Compound, Space group, System, Functional, Remark, Result
Ru(acac)(CO)2 adsorbed on Al/Ru-terminated RuAl(110), -, acac: acetylacetonate, optB88-vdW//rev-vdW-DF2, the same calculation in rev-vdW-DF2 missed its lab check, "energy of formation from Ru(s), CH4(g), H2O(g) and H2(g) 5.98 eV"
orthorhombic Ni2Si, Pnma, "B(i) diffusion, slowest direction, parallel to [100]", r2SCAN+rVV10 + harmonic transition-state theory on rescaled r2SCAN geometries and vibrations, "not checked against measurements; most of the impurity would be trapped at vacancies, so a measured diffusivity would be lower; reaching this path from the most stable site may cost more", "log₁₀ D (D in m²/s) at 100 °C -20.0; log₁₀ D (D in m²/s) at 400 °C -13.8; log₁₀ D (D in m²/s) at 800 °C -10.9; diffusion E_a (local Arrhenius slope, 400 °C) 1.03 eV; common logarithm of the diffusion frequency factor D₀ in m²/s at 400 °C -6.0"
bilayer of GaSe-type GaInSe2 (Se-In-Ga-Se from the bottom) on ZrSe2 in AbC AbbA stacking, -, "stacking order: bottom → top, anions: uppercase, in-plane lattices: strained to match", optB86b-vdW, not checked against measurements, valence band edge referenced to the upper vacuum level -5.551 eV; conduction-band minimum (CBM) measured from the upper-surface vacuum level -4.967 eV
CH2CCHC(CH2)OH adsorbate on a Ni/Si-terminated NiSi(010) slab (bulk axes b < a < c), -, -, detailed balance with unit sticking on rev-vdW-DF2, this method missed its lab check on binding energies, base-10 logarithm of the desorption rate constant in s⁻¹ at 200 °C -16.1; base-10 logarithm of the desorption rate constant in s⁻¹ at 300 °C -9.9; base-10 logarithm of the desorption rate constant in s⁻¹ at 400 °C -5.5
wurtzite Zn0.67Mg0.33O with Al on 12.5% of the cation sites and compensating vacancies on 6.25% of the cation sites, -, "stress-free, one quasi-random Zn23Mg16Al6O48 cell, lowest unconstrained path found for polarization reversal in 48 formula units", LDA, not checked against measurements, ferroelectric switching barrier 16.3 meV per formula unit
amorphous phase of In-Ga-Zn-O with 3:1:1 cation stoichiometry, -, "O atom (bonded to 3 In and 1 Zn; 2.59 Å from the defect) at interstitial H (charge +1; as a hydroxyl; nearest metals In at 2.4 Å, Zn at 2.6 Å, In at 2.6 Å, In at 2.9 Å and Ga at 3.0 Å)", r²SCAN, "not checked against measurements; a learned potential made the glass; without the cell's charged background, about 0.2 eV higher per unit of positive charge; with the core hole its sign may differ", initial-state O 1s core-level shift (CLS) from the mean O binding energy in the defect-free film -0.10 eV; initial-state ΔBE(O 1s) vs. the same atom without the defect 0.05 eV
monoclinic ZrO2, P21/c, "Pd on Zr's site, charge +1, spin 1/2, about C1 symmetry, nucleus: Zr with 7 O at 2.03 to 2.39 Å, 2.39 Å from the atom with the most spin", HSE06, "hardly checked against measurements for such a metal; a lower, rearranged state exists; the isotropic part is numerically unsure by about 3 MHz; the isotropic part lacks core polarization", smallest-magnitude principal value of the ⁹¹Zr hyperfine tensor 6.49 MHz; intermediate-magnitude principal value of the ⁹¹Zr hyperfine tensor 7.03 MHz; zirconium-91 principal hyperfine coupling (largest in magnitude) 7.97 MHz
amorphous In-Zn-O with In:Zn = 1:3, -, "O atom (bonded to 4 Zn; 3.90 Å from the defect) at an O vacancy (charge +2; the missing O was bonded to 1 In and 3 Zn; nearest metals Zn at 2.1 Å, Zn at 2.1 Å, In at 2.5 Å, Zn at 2.8 Å and In at 3.3 Å)", LAK on r2SCAN geometries, such values missed their lab check; a learned potential made the glass, ¹⁷O quadrupolar coupling constant C_Q -2.18 MHz
6-layer stack of WSe2 in AbA BcB AbA BcB CaC BcB stacking, -, "registry given bottom first, anions in caps", r2SCAN+rVV10, not checked against measurements, interlayer binding energy per unit area per interface 21.93 meV Å⁻²
tetragonal (P42/nmc) ZrO2 with Sn on 6.25% of the cation sites, -, "clamped to the polar phase's (111) plane at +2% biaxial strain, in its own lowest orientation, one quasi-random Zr30Sn2O64 cell", PBEsol, "the same calculation in r2SCAN+rVV10 missed its lab check; the tetragonal cell is distorted, and is tetragonal only on average", relative energy with respect to the ferroelectric Pca2_1 film 11.5 meV per formula unit
amorphous In-Ga-O with In:Ga = 1:2, -, "O atom (bonded to 3 Ga; 2.86 Å from the defect) at an O vacancy holding one H (charge -1; as H on metal; the missing O was bonded to 3 Ga; nearest metals Ga at 1.9 Å, Ga at 2.2 Å, Ga at 2.5 Å, Ga at 2.5 Å and Ga at 2.9 Å)", r²SCAN, "not checked against measurements; a learned potential made the glass; metals trap two of the electrons, and in HSE06 such forms are almost never as stable as charge +1; includes a lasting rearrangement of the glass; without the cell's charged background, about 0.2 eV higher per unit of positive charge; with the core hole its sign may differ", initial-state O 1s core-level shift (CLS) from the mean O binding energy in the defect-free film 0.03 eV; initial-state ΔBE(O 1s) vs. the same atom without the defect -0.16 eV
Gd-doped polar orthorhombic Hf0.75Zr0.25O2 (Pca2₁) with Gd on 6.25% of cation sites and charge-compensating vacancies on 1.56% of O sites, -, "σ = 0, one Hf23Zr7Gd2O63 SQS supercell, coherent polarization reversal with polar/spacer layer exchange", r2SCAN+rVV10, not checked against measurements, "ferroelectric switching barrier 58.6 meV per formula unit; relative energy of the reversed state (initial state = 0, dopants not redistributed) 19.9 meV per formula unit; spontaneous polarisation along c, taken as half the switched charge 49.5 μC cm⁻²"